PBE+D3(BJ) predicts that copper aluminum oxide (CuAlO2) (P4/mmm) has a density of states within about 0.2 eV of the Fermi level of 0.263 states/eV per atom and a mean Fermi velocity of 1.795 10⁵ m/s. DFT-PBEsol gives Ru2Co (P-62m) (at the lattice parameters of Ru2Pt) a resistivity times mean free path, ρλ (mean over directions) of 6.512 10⁻¹⁶ Ω m², a resistivity times mean free path, ρλ (in the basal plane) of 7.359 10⁻¹⁶ Ω m² and a resistivity times mean free path, ρλ (along c) of 5.294 10⁻¹⁶ Ω m².